Simulation summary

According to r2SCAN+U+rVV10, NaAgMnBr4 (No. 74) has a principal EFG component Vzz at the Na site of 0.24 ×10²¹ V/m², an asymmetry parameter of the electric field gradient at Na of 0.37, an absolute value of eQV_zz/h at the sodium nucleus of 0.609 MHz, a frequency of the uppermost Na NQR line of 0.311 MHz, a principal EFG component Vzz at the Ag site of 2.15 ×10²¹ V/m² and an asymmetry parameter of the electric field gradient at Ag of 0.34.
At the r2SCAN+rVV10 level, Tl2U2S5 (Cmce) shows a principal EFG component Vzz at the Tl site of -8.73 ×10²¹ V/m² and an asymmetry parameter of the electric field gradient at Tl of 0.58.
According to r2SCAN+U, CeMn(PO4)2 (No. 164) has a principal EFG component Vzz at the Mn site of -3.49 ×10²¹ V/m², an asymmetry parameter of the electric field gradient at Mn of 0.00, an absolute value of eQV_zz/h at the manganese nucleus of 27.8 MHz, a frequency of the uppermost Mn NQR line of 8.35 MHz, a principal EFG component Vzz at the P site of -1.05 ×10²¹ V/m² and an asymmetry parameter of the electric field gradient at P of 0.00.
At the r2SCAN+rVV10 level, RbLiZnBr4 (No. 11) shows a principal EFG component Vzz at the Rb site of -1.93 ×10²¹ V/m², an asymmetry parameter of the electric field gradient at Rb of 0.03, an absolute value of eQV_zz/h at the rubidium nucleus of 6.22 MHz, a frequency of the uppermost Rb NQR line of 3.11 MHz, a principal EFG component Vzz at the Li site of -0.074 ×10²¹ V/m² and an asymmetry parameter of the electric field gradient at Li of 0.71.